Simulation summary

formula & symmetry & case & method & remark & result \\
\hline
aqueous conversion of [Co(C6H4O2)2]²⁻ (distorted tetrahedral, quartet, ligand bound by 4 phenolic O) to [Co(C6H4O2)(C6H5O2)(OH)]²⁻ (tetrahedral, quartet, ligand bound by 3 phenolic O, protonated at phenolic O) & - & balanced by liquid water; ligand, in any protonation state: catecholate & LC-ωPBE-D3(BJ)/SMD//B3LYP-D4 with no outer waters & not checked against measurements & Gibbs energy change under standard-state conditions at 25 °C 24.3 kJ mol⁻¹ \\
gaseous AlMe(PH3) & - & name: methyl(phosphine)aluminium & ωB97M-V//ωB97X-D3(BJ) & not checked against measurements & VIE 7.13 eV; adiabatic ionisation potential (AIP) 6.75 eV \\
a-Si$_{3}$N$_{4}$ with an areal density of 4.3 per nm² for NH$_{2}$ and 4.3 per nm² for NH & - & reaction [C4H10N]H* + Ru(EtCp)2 → [C4H10N]Ru(EtCp)* + EtCpH (Ru(EtCp)2 = bis(ethylcyclopentadienyl)ruthenium) at a full inhibitor layer of butylamine (bound by BuNH2 → C4H11N*; 1.7 per nm²), simulation cell cross-section 1.16 nm² & r2SCAN+rVV10 & a spectator ligand has slipped on or left its metal; an unconfirmed saddle; one patch of a glass that a learned potential made; other bonds change too; the slab has a lower form & H–C distance between the reacting atoms in the transition state 1.32 angstrom; Ru–N distance between the reacting atoms in the transition state 1.99 angstrom; N–H distance between the reacting atoms in the transition state 2.38 angstrom; TS Ru–C distance (reacting, shortest of 5) 2.12 angstrom; longest of the 5 reacting Ru–C distances at the transition state 2.21 angstrom \\
the gas-phase reaction CH3N(CH3)CHO → HN(CH3)2 + CO & - & - & PBE0-D3(BJ) & - & imaginary frequency of the transition state (magnitude) 1862 cm-1; d(C–H) at the transition state for the bond being cleaved 1.258 angstrom; d(C–N) at the transition state for the bond being cleaved 1.683 angstrom; r(N···H) of the newly forming bond in the transition structure 1.329 angstrom \\
amorphous InGaZnO$_{4}$ with a low mass density of 5.24 g cm⁻³ & - & O atom (bonded to 2 In and 2 Zn at 1.96 to 2.21 Å), no defects, quench #2 & r2SCAN with semicore states & such values missed their lab check; a learned potential made the glass & ¹⁷O quadrupole coupling constant (C_Q) -1.82 MHz \\
GeAsSe & Pnna & point defect Ni$_{i}$, each chemical potential set to the energy per atom of the pure element & r2SCAN+rVV10 with HSE06 band edges & a lower state may be missing; not checked against measurements & defect formation energy E^f for a mid-gap Fermi level 0.82 eV; most stable charge state with the Fermi level at midgap 0.00 e \\
As_Si in NiSi(111) (Ni/Si-terminated, site depth 2.5 Å) & - & axis convention b < a < c & RPBE on rescaled rev-vdW-DF2 geometries & the same calculation in rev-vdW-DF2 missed its lab check on pure metals & substitutional impurity formation energy (μ_As set by gaseous AsH$_{3}$ minus 3/2 H$_{2}$, μ_Si by bulk solid Si) 0.34 eV; segregation energy E$_{seg}$ with respect to the same type of site at a depth of 4.9 Å (negative if this site is favoured) 0.01 eV \\
In-Ga-Zn oxide (amorphous, 5:1:6 metal atomic ratio) & - & O atom (bonded to 1 In and 3 Zn; 3.38 Å from the defect) at an O vacancy (charge 0; the missing O was bonded to 1 In, 1 Ga and 2 Zn; nearest metals Ga at 1.7 Å, In at 1.8 Å, Zn at 1.9 Å, Zn at 2.8 Å and Zn at 2.9 Å) & HSE06 on r2SCAN geometries & such values missed their lab check; a learned potential made the glass & ¹⁷O quadrupole coupling constant (C_Q) 2.74 MHz \\
molybdenum & Im$\bar{3}$m & substitutional Al on the Mo site at the 1/2⟨111⟩ 71° mixed dislocation, b = 1/2⟨111⟩, line direction ⟨111⟩, slip plane (110), defect spacing of 8.1 Å along the line & DFT-PBEsol & - & Al nearest-neighbour distance in bulk 2.74 angstrom; Löwdin charge of Al in the bulk -0.62 e \\
atomic F adsorbed on bare α-quartz SiO2(0001), closed by siloxane bridges & - & 0.70/nm² coverage & r2SCAN+rVV10 & a bond of the surface opens & Q$_{Bader}$(adsorbate), net -0.86 e; ΔE$_{vac}$ on adsorption 0.05 eV; size of the Hirshfeld-partitioned spin moment on the adsorbed species 0.00 μB \\
amorphous In-Ga-Zn oxide (In:Ga:Zn = 3:1:1) & - & O atom (bonded to 2 In and 1 Zn; 3.11 Å from the defect) at interstitial H (charge -1; as a hydroxyl; nearest metals Ga at 2.4 Å, Zn at 2.7 Å, Ga at 2.8 Å, Zn at 2.8 Å and Zn at 3.0 Å) & HSE06 on r2SCAN geometries & such values missed their lab check; a learned potential made the glass; it may ionize in a larger cell; metals trap two of the electrons, and in HSE06 such forms are almost never as stable as charge +1; includes a lasting rearrangement of the glass & ¹⁷O quadrupole coupling constant (C_Q) 4.98 MHz \\
titanium mononitride & Fm$\bar{3}$m & under (110)[1$\bar{1}$0] shear, all other stress components relaxed & DFT (r2SCAN) & past the first instability in r2SCAN & minimum acoustic wave modulus ρv_min² (14% shear strain) 89.4 GPa; minimum acoustic wave modulus ρv_min² (17.5% shear strain) 38.8 GPa \\